{"compound": "thermal ALD of Mo5Si3 on Si-terminated Mo5Si3(110) using MoBr4, Si2Cl6 and H2 in sequence", "system": "doses: 10 Pa for 2 s then 100 Pa for 10 s then 100 Pa for 10 s, with 5 s purges", "method": "a mean-field microkinetic model on optB88-vdW//rev-vdW-DF2 (worse than guessing on published processes)", "remark": "this model missed its lab check; growth from the precursor alone may be false; some by-products' volatility is assumed; no growth of Mo5Si3, with solid MoBr2 favoured; that may be false, as this functional puts deposition too far uphill", "net Mo growth per cycle (100 °C) [atoms/nm²]": 0.00, "net Si growth per cycle (100 °C) [atoms/nm²]": 0.00}
{"compound": "thermal ALD of Mo on Mo(110) from Mo(C6H6)(CO)3, then H2O", "system": "doses: 10 Pa for 2 s then 100 Pa for 10 s, with 5 s purges", "method": "a mean-field microkinetic model on r2SCAN+rVV10//rev-vdW-DF2 (worse than guessing on published processes)", "remark": "this model missed its lab check; the model has no sink for the precursor's carbon, so any that stays limits growth; saturation is unsure, as dense layers rebuild the surface; self-limited growth, with solid MoC favoured; the precursor alone deposits more if its residues can form a compound", "net Mo growth per cycle (400 °C) [atoms/nm²]": 1.4}
{"compound": "thermal ABC-type ALD of MoSi2 (A = MoO2Cl2, B = SiHCl3, C = H2) on Si-terminated tetragonal MoSi2(112)", "system": "doses: 10 Pa for 2 s then 100 Pa for 10 s then 100 Pa for 10 s, with 5 s purges", "method": "a mean-field microkinetic model on RPBE//rev-vdW-DF2 (worse than guessing on published processes)", "remark": "this model missed its lab check; some by-products' volatility is assumed; saturation is unsure, as dense layers rebuild the surface; no growth of MoSi2, with solid SiO2 favoured; that may be false, as this functional puts deposition too far uphill", "net Mo growth per cycle (200 °C) [atoms/nm²]": 0.00, "net Si growth per cycle (200 °C) [atoms/nm²]": 0.00, "net Mo growth per cycle (400 °C) [atoms/nm²]": 0.00, "net Si growth per cycle (400 °C) [atoms/nm²]": -0.010}